Simulation summary

[r2SCAN+rVV10] cesium gadolinium silver telluride (CsGd2Ag3Te5) [Cmcm, #63], 155Gd Mössbauer spectrum: Gd isomer shift relative to the SmPd3 source = 0.58 mm/s, quadrupole coupling eQV_zz at the Gd site = -2.18 mm/s, EFG Vzz (Gd) = -4.96 ×10²¹ V/m², electric field gradient asymmetry η at the gadolinium nucleus = 0.42